DFT results

When LaIrSi₃ (I4mm) is calculated with DFT (PBEsol), the wavenumber of the lowest-lying optical phonon at the Brillouin zone centre (negative if imaginary) is 115.7 cm-1. We ran r2SCAN meta-GGA on ordered CaS₀.₅Se₀.₅ (R3̄m) (+1.5% (0001) biaxial strain) and found that its wavenumber of the lowest-lying optical phonon at the Brillouin zone centre (negative if imaginary) is 147.0 cm-1, its average lattice thermal conductivity at 300 K is 8.561 W/(m K), its κ_lat ⊥ c at 300 K is 8.596 W/(m K), its κ_L,c(300 K) is 8.491 W/(m K) and its isotopically pure lattice thermal conductivity κ_pure at 300 K, averaged over x, y and z is 9.035 W/(m K). When Cu₂Sc₂SO₃ (Cm) is calculated with SevenNet-0 (machine-learned potential), the wavenumber of the lowest-lying optical phonon at the Brillouin zone centre (negative if imaginary) is 66.92 cm-1. We ran SevenNet-l3i5 (machine-learned potential) on Y₆Ge₃Se₂S (C2/m) (-0.75% (001) biaxial strain) and found that its wavenumber of the lowest-lying optical phonon at the Brillouin zone centre (negative if imaginary) is 69.38 cm-1. When Nb₂Ni (I4/mcm) (+2.4% (100) biaxial strain) is calculated with MACE-MPA-0 (machine-learned potential), the wavenumber of the lowest-lying optical phonon at the Brillouin zone centre (negative if imaginary) is 97.54 cm-1. We ran PET-MAD-S 1.6 (machine-learned potential) on In₃Ga₃AlP₇ (R3m) and found that its wavenumber of the lowest-lying optical phonon at the Brillouin zone centre (negative if imaginary) is 35.04 cm-1, its average lattice thermal conductivity at 300 K is 29.77 W/(m K), its κ_lat ⊥ c at 300 K is 33.21 W/(m K), its κ_L,c(300 K) is 22.89 W/(m K) and its isotopically pure lattice thermal conductivity κ_pure at 300 K, averaged over x, y and z is 30.29 W/(m K). We ran HSE06 hybrid DFT on D022 VNi₃ (+0.75% (001) biaxial strain) and found that its wavenumber of the lowest-lying optical phonon at the Brillouin zone centre (negative if imaginary) is 194.9 cm-1. We ran PET-OMat-S (machine-learned potential) on YScPdAg (Amm2) and found that its wavenumber of the lowest-lying optical phonon at the Brillouin zone centre (negative if imaginary) is 81.23 cm-1. We ran SOGGA on ordered In₀.₇₅Ga₀.₂₅P₀.₂₅Sb₀.₇₅ (Pm) (shear strain of +3% between the [001] and [010] directions) and found that its wavenumber of the lowest-lying optical phonon at the Brillouin zone centre (negative if imaginary) is 23.79 cm-1. When TaPtGe (P2₁/m) is calculated with r2SCAN meta-GGA, the wavenumber of the lowest-lying optical phonon at the Brillouin zone centre (negative if imaginary) is 65.03 cm-1. We ran DFT (PBEsol) on wolframite-type scandium tantalate (P2/c) (uniaxial [100] strain of +2%, laterally clamped) and found that its wavenumber of the lowest-lying optical phonon at the Brillouin zone centre (negative if imaginary) is 109.3 cm-1, its mean electronic dielectric constant ε_∞ is 5.109 and its long-wavelength index of refraction (isotropic average) is 2.260. We ran DFT (PBEsol) on TaRuCo (P63/mmc) (at 3 GPa) and found that its wavenumber of the lowest-lying optical phonon at the Brillouin zone centre (negative if imaginary) is 91.21 cm-1. We ran SevenNet-0 (machine-learned potential) on NaYIn₂Br₆ (R3) and found that its wavenumber of the lowest-lying optical phonon at the Brillouin zone centre (negative if imaginary) is 21.06 cm-1. When CaSnWO₆ (P312) is calculated with HSE06 hybrid DFT, the wavenumber of the lowest-lying optical phonon at the Brillouin zone centre (negative if imaginary) is 69.27 cm-1. We ran DFT (PBEsol) on LaRuNi (Imma) and found that its wavenumber of the lowest-lying optical phonon at the Brillouin zone centre (negative if imaginary) is 89.68 cm-1, its e-ph coupling constant is 0.413 and its mean free path of electrons at 300 K is 4.019 nm. We ran r2SCAN meta-GGA on ordered CdSn₀.₅Si₀.₅P₂ (I4̄) and found that its wavenumber of the lowest-lying optical phonon at the Brillouin zone centre (negative if imaginary) is 63.94 cm-1, its average lattice thermal conductivity at 300 K is 12.10 W/(m K), its κ_lat ⊥ c at 300 K is 12.49 W/(m K), its κ_L,c(300 K) is 11.32 W/(m K) and its isotopically pure lattice thermal conductivity κ_pure at 300 K, averaged over x, y and z is 12.50 W/(m K).